Q: What does r2SCAN give for an O atom (bonded to 1 In and 3 Zn; 3.37 Å from the defect) at interstitial H (charge -1; as H on metal; nearest metals Zn at 1.7 Å, Ga at 1.7 Å, Zn at 2.9 Å, Zn at 3.0 Å and In at 3.3 Å) in a-In–Ga–Zn–O with cation ratio In:Ga:Zn = 1:1:2 (remark: not checked against measurements; a learned potential made the glass; usually not the lowest form at this charge; includes a lasting rearrangement of the glass; without the cell's charged background, about 0.2 eV higher per unit of positive charge; with the core hole its sign may differ)?
A: The ΔE_B(O 1s, initial state) with respect to the pristine-film O average is 0.14 eV and the change in the atom's initial-state O 1s binding energy on introducing the defect is 0.39 eV.

Task: estimate the r2SCAN result for an O atom (bonded to 1 Ga and 3 Zn; 2.64 Å from the defect) at an O vacancy holding one H (charge +1; as H on metal; the missing O was bonded to 2 In and 2 Zn; nearest metals Zn at 1.8 Å, Zn at 1.9 Å, In at 2.2 Å, In at 2.6 Å and Ga at 3.4 Å) in amorphous In-Ga-Zn oxide (In:Ga:Zn = 2:1:2) (remark: not checked against measurements; a learned potential made the glass; without the cell's charged background, about 0.2 eV higher per unit of positive charge; with the core hole its sign may differ).
Answer: ΔE_B(O 1s, initial state) with respect to the pristine-film O average 0.61 eV and change in the atom's initial-state O 1s binding energy on introducing the defect 0.02 eV

Q: What does r2SCAN give for an O atom (bonded to 3 In; 3.90 Å from the defect) at interstitial H (charge -1; as H on metal; nearest metals In at 1.8 Å, Ga at 1.8 Å, Zn at 2.8 Å, Ga at 3.0 Å and In at 3.1 Å) in amorphous In-Ga-Zn oxide (In:Ga:Zn = 2:3:1) (remark: not checked against measurements; a learned potential made the glass; usually not the lowest form at this charge; without the cell's charged background, about 0.2 eV higher per unit of positive charge; with the core hole its sign may differ)?
A: The ΔE_B(O 1s, initial state) with respect to the pristine-film O average is -0.46 eV and the change in the atom's initial-state O 1s binding energy on introducing the defect is -0.02 eV.

Task: estimate the r2SCAN result for an O atom (neighbours Ga at 1.83 Å (which has 5 O), Ga at 1.90 Å (4 O), Zn at 1.99 Å (4 O); 1.79 Å from the defect) at an O vacancy holding one H (charge -1; as H on metal; the missing O was bonded to 2 Ga and 2 Zn; nearest metals Ga at 1.4 Å, Ga at 1.7 Å, Ga at 2.1 Å, Ga at 3.0 Å and Ga at 3.6 Å) in amorphous Ga-Zn mixed oxide with a molar Ga-to-Zn ratio of 5:1 (remark: not checked against measurements; a learned potential made the glass; metals trap two of the electrons, and in HSE06 such forms are almost never as stable as charge +1; without the cell's charged background, about 0.2 eV higher per unit of positive charge; with the core hole its sign may differ).
Answer: ΔE_B(O 1s, initial state) with respect to the pristine-film O average -0.95 eV and change in the atom's initial-state O 1s binding energy on introducing the defect -1.05 eV

Task: estimate the r2SCAN result for an O atom (bonded to 1 In and 2 Ga; to 3 Ga without the defect; 2.56 Å from the defect) at interstitial H (charge -1; as H on metal; nearest metals Ga at 1.5 Å, Zn at 2.3 Å, Ga at 2.5 Å, Ga at 2.9 Å and Zn at 3.0 Å) in am-InGaZnO4 (remark: not checked against measurements; a learned potential made the glass; the structure isn't a minimum in HSE06; usually not the lowest form at this charge; without the cell's charged background, about 0.2 eV higher per unit of positive charge; with the core hole its sign may differ).
Answer: ΔE_B(O 1s, initial state) with respect to the pristine-film O average -0.26 eV and change in the atom's initial-state O 1s binding energy on introducing the defect -0.31 eV

Q: What does r2SCAN give for an O atom (neighbours Ga at 1.87 Å (which has 5 O), Ga at 1.90 Å (4 O), Zn at 1.98 Å (4 O); 3.96 Å from the defect) at an O vacancy (charge +2; the missing O was bonded to 1 In, 1 Ga and 1 Zn; nearest metals In at 2.2 Å, Ga at 2.5 Å, Zn at 2.7 Å, Zn at 3.0 Å and Ga at 3.8 Å) in a-In–Ga–Zn–O with cation ratio In:Ga:Zn = 1:3:2 (remark: not checked against measurements; a learned potential made the glass; includes a lasting rearrangement of the glass; without the cell's charged background, about 0.2 eV higher per unit of positive charge; with the core hole its sign may differ)?
A: The ΔE_B(O 1s, initial state) with respect to the pristine-film O average is 0.30 eV and the change in the atom's initial-state O 1s binding energy on introducing the defect is 0.68 eV.

Q: What does r2SCAN give for an O atom (bonded to 3 In and 1 Ga; 2.79 Å from the defect) at interstitial H (charge -1; as H on metal; nearest metals In at 1.8 Å, In at 1.9 Å, Ga at 2.8 Å, Ga at 3.0 Å and Ga at 3.7 Å) in amorphous In-Ga mixed oxide with a molar In-to-Ga ratio of 3:1 (remark: not checked against measurements; a learned potential made the glass; usually not the lowest form at this charge; without the cell's charged background, about 0.2 eV higher per unit of positive charge; with the core hole its sign may differ)?
A: The ΔE_B(O 1s, initial state) with respect to the pristine-film O average is -0.25 eV and the change in the atom's initial-state O 1s binding energy on introducing the defect is 0.04 eV.

Task: estimate the r2SCAN result for an O atom (bonded to 2 Ga and 1 Zn; 3.63 Å from the defect) at interstitial H (charge -1; as H on metal; nearest metals Ga at 1.6 Å, Ga at 2.4 Å, Zn at 2.5 Å, Zn at 3.0 Å and In at 3.5 Å) in amorphous In-Ga-Zn oxide (In:Ga:Zn = 2:2:1) (remark: not checked against measurements; a learned potential made the glass; usually not the lowest form at this charge; includes a lasting rearrangement of the glass; without the cell's charged background, about 0.2 eV higher per unit of positive charge; with the core hole its sign may differ).
Answer: ΔE_B(O 1s, initial state) with respect to the pristine-film O average -0.04 eV and change in the atom's initial-state O 1s binding energy on introducing the defect 0.14 eV

Task: estimate the r2SCAN result for an O atom (bonded to 2 Ga and 1 Zn; 3.89 Å from the defect) at interstitial H (charge -1; as H on metal; nearest metals Zn at 1.7 Å, In at 1.8 Å, In at 2.7 Å, Zn at 3.3 Å and In at 3.4 Å) in a-In–Ga–Zn–O with cation ratio In:Ga:Zn = 1:3:6 (remark: not checked against measurements; a learned potential made the glass; usually not the lowest form at this charge; without the cell's charged background, about 0.2 eV higher per unit of positive charge; with the core hole its sign may differ).
Answer: ΔE_B(O 1s, initial state) with respect to the pristine-film O average 0.01 eV and change in the atom's initial-state O 1s binding energy on introducing the defect 0.08 eV

Task: estimate the r2SCAN result for an O atom (bonded to 1 In and 3 Zn; 2.63 Å from the defect) at interstitial H (charge -1; as a hydroxyl; nearest metals Zn at 2.3 Å, Zn at 2.4 Å, Zn at 2.5 Å, Zn at 2.7 Å and Zn at 2.9 Å) in amorphous In-Zn mixed oxide with a molar In-to-Zn ratio of 1:3 (remark: not checked against measurements; a learned potential made the glass; it may ionize in a larger cell; metals trap two of the electrons, and in HSE06 such forms are almost never as stable as charge +1; includes a lasting rearrangement of the glass; without the cell's charged background, about 0.2 eV higher per unit of positive charge; with the core hole its sign may differ).
Answer: ΔE_B(O 1s, initial state) with respect to the pristine-film O average 0.07 eV and change in the atom's initial-state O 1s binding energy on introducing the defect 0.26 eV

Task: estimate the r2SCAN result for an O atom (bonded to 2 In and 2 Ga; 3.03 Å from the defect) at an O vacancy (charge 0; the missing O was bonded to 2 In and 2 Ga; nearest metals Ga at 1.8 Å, In at 1.8 Å, Ga at 2.2 Å, In at 2.8 Å and Ga at 3.5 Å) in amorphous In-Ga mixed oxide with a molar In-to-Ga ratio of 1:2 (remark: not checked against measurements; a learned potential made the glass; includes a lasting rearrangement of the glass; with the core hole its sign may differ).
Answer: ΔE_B(O 1s, initial state) with respect to the pristine-film O average -0.18 eV and change in the atom's initial-state O 1s binding energy on introducing the defect -0.35 eV

Task: estimate the r2SCAN result for an O atom (bonded to 1 In, 1 Ga and 1 Zn; 3.09 Å from the defect) at an O vacancy (charge 0; the missing O was bonded to 1 In, 1 Ga and 1 Zn; nearest metals In at 1.1 Å, Zn at 1.8 Å, Ga at 2.9 Å, Zn at 3.1 Å and Zn at 3.3 Å) in amorphous In-Ga-Zn oxide (In:Ga:Zn = 1:1:4) (remark: not checked against measurements; a learned potential made the glass; with the core hole its sign may differ).
Answer: ΔE_B(O 1s, initial state) with respect to the pristine-film O average 0.23 eV and change in the atom's initial-state O 1s binding energy on introducing the defect 0.15 eV

Q: What does r2SCAN give for an O atom (bonded to 3 In and 1 Zn; 3.62 Å from the defect) at interstitial H (charge +1; as a hydroxyl; nearest metals Zn at 2.4 Å, In at 2.7 Å, In at 2.9 Å, In at 2.9 Å and In at 2.9 Å) in a-In–Ga–Zn–O with cation ratio In:Ga:Zn = 5:1:3 (remark: not checked against measurements; a learned potential made the glass; includes a lasting rearrangement of the glass; without the cell's charged background, about 0.2 eV higher per unit of positive charge; with the core hole its sign may differ)?
A: The ΔE_B(O 1s, initial state) with respect to the pristine-film O average is 0.02 eV and the change in the atom's initial-state O 1s binding energy on introducing the defect is -0.09 eV.

Q: What does r2SCAN give for an O atom (bonded to 3 In; to 4 In without the defect; 3.24 Å from the defect) at an O vacancy holding one H (charge -1; as H on metal; the missing O was bonded to 2 In and 1 Ga; nearest metals In at 1.7 Å, In at 1.8 Å, In at 2.1 Å, In at 3.0 Å and In at 3.6 Å) in a-In–Ga–Zn–O with cation ratio In:Ga:Zn = 4:1:1 (remark: not checked against measurements; a learned potential made the glass; it may ionize in a larger cell; metals trap two of the electrons, and in HSE06 such forms are almost never as stable as charge +1; without the cell's charged background, about 0.2 eV higher per unit of positive charge; with the core hole its sign may differ)?
A: The ΔE_B(O 1s, initial state) with respect to the pristine-film O average is -0.46 eV and the change in the atom's initial-state O 1s binding energy on introducing the defect is -0.19 eV.

Task: estimate the r2SCAN result for an O atom (bonded to 2 Ga and 1 Zn; 3.90 Å from the defect) at interstitial H (charge +1; as a hydroxyl; nearest metals Zn at 2.4 Å, Zn at 2.4 Å, Zn at 2.5 Å, Ga at 2.6 Å and Ga at 2.7 Å) in amorphous Ga-Zn mixed oxide with a molar Ga-to-Zn ratio of 1:1 (remark: not checked against measurements; a learned potential made the glass; includes a lasting rearrangement of the glass; without the cell's charged background, about 0.2 eV higher per unit of positive charge; with the core hole its sign may differ).
Answer: ΔE_B(O 1s, initial state) with respect to the pristine-film O average 0.31 eV and change in the atom's initial-state O 1s binding energy on introducing the defect 0.66 eV

Q: What does r2SCAN give for an O atom (bonded to 1 In and 2 Ga; to 1 In and 3 Ga without the defect; 2.98 Å from the defect) at an O vacancy holding one H (charge -1; as H on metal; the missing O was bonded to 1 In and 2 Ga; nearest metals In at 1.6 Å, Ga at 1.7 Å, Ga at 2.0 Å, Zn at 3.4 Å and In at 3.8 Å) in a-In–Ga–Zn–O with cation ratio In:Ga:Zn = 1:2:1 (remark: not checked against measurements; a learned potential made the glass; metals trap two of the electrons, and in HSE06 such forms are almost never as stable as charge +1; without the cell's charged background, about 0.2 eV higher per unit of positive charge; with the core hole its sign may differ)?
A: The ΔE_B(O 1s, initial state) with respect to the pristine-film O average is -0.31 eV and the change in the atom's initial-state O 1s binding energy on introducing the defect is -0.26 eV.